crystal, symmetry, case, theory, remark, result
silver indium antimonide Ag₆InSb, "P6̄m2, no. 187", "magnesium replacing silver (Mg_{Ag}) (site 1 of 2), 1 in 18", r2SCAN, doubtful, substitution energy -0.43 eV
Ta-Nb-Ni-Al compound Ta₂NbNi₃Al₆, "Cm, no. 8", "neutral tantalum-site vacancy (V_{Ta}) (next to 7 Al, 5 Ni and 2 Ta), 36-atom cell", r2SCAN+SOC, -, density of states within about 0.4 eV of the Fermi level 0.598 states/eV per atom
BaCF, C2/m, "(010) surface, 6.5 Å film", HSE06, -, ionization energy 4.71 eV
Hg4TeSO8, P2, "sheet, 2 layers", MACE-MPA-0+D3(BJ) (machine-learned potential), -, cleavage energy 0.70 J/m2
CdHgGeSe₄, "I4̄, no. 82", "neutral mercury-site vacancy (V_{Hg}), 35-atom cell", HSE06, doubtful, calculated widest gap near the Fermi level 1.071 eV
indium aluminum nitride InAl₃N₄, "P2₁, no. 4", "neutral antisite indium on the aluminum sublattice (In_{Al}) (site 1 of 3), 32-atom cell", HSE06, -, mean outward shift of the defect site's first shell of neighbours 0.196 Å; largest shift of a host atom 0.217 Å
cesium nickel chloride Cs₂NiCl₅, "I4mm, no. 107", -, PBEsol+DMFT, -, largest lasting moment of a d shell in the paramagnet 1.034 μB; largest instantaneous moment of a d shell 1.383 μB
Mn-Ir compound MnIr₅, "Cmmm, no. 65", -, PBEsol+DMFT, -, largest lasting moment of a d shell in the paramagnet 1.680 μB; largest instantaneous moment of a d shell 2.599 μB; mass enhancement of the quasiparticles 1.971
tricopper silicide, "C2/m, no. 12", "neutral carbon interstitial (Cᵢ), 32-atom cell", r2SCAN+rVV10, -, density of states within about 0.4 eV of the Fermi level 0.257 states/eV per atom
Ag₂TeI₄, "I4/m, no. 87", -, r2SCAN, -, lattice constant a 8.201 Å; lattice constant c 7.759 Å; density 5.415 g/cm³; mean distance to the nearest neighbour 2.886 Å; shortest distance between two atoms 2.868 Å
potassium copper cobalt hydride K₂CuCoH₆, -, "slab model of the (112̄0) surface, about 11 Å thick (on the ordered crystal's own axes)", HISS, -, calculated smallest direct gap 2.752 eV
Np-Ni compound NpNi₂, "Fd3̄m, no. 227", "iron replacing nickel (Fe_{Ni}), 6.25% Fe", PBEsol, doubtful, lattice constant a 6.922 Å; mean distance from the doped site to its 6 nearest neighbours 2.503 Å; change in volume per atom -0.373 %
Mo-Cu-Al compound MoCuAl₄, "P4/mmm, no. 123", "vanadium replacing molybdenum, 1 in 4", PBEsol+DMFT, -, largest lasting moment of a d shell in the paramagnet 1.530 μB; largest instantaneous moment of a d shell 2.429 μB
(112̄0) KGeO₆I surface, "P312, no. 149", 10.1 Å film, r2SCAN+rVV10, -, ionization energy 7.04 eV
zirconium titanium nickel antimonide Zr₂TiNi₄Sb₄, "I4̄2m, no. 121", "neutral antisite titanium on the nickel sublattice (Ti_{Ni}), 33-atom cell", PBEsol, doubtful, net spin moment of the cell 0.190 μB; largest spin moment on one atom 0.084 μB
calcium chromium niobium oxide Ca₂CrNbO₆, "P2₁/c, no. 14", -, HISS, not the ground state, calculated widest gap near the Fermi level 4.598 eV; calculated gap between filled and empty levels 4.598 eV; largest spin moment on one atom 2.595 μB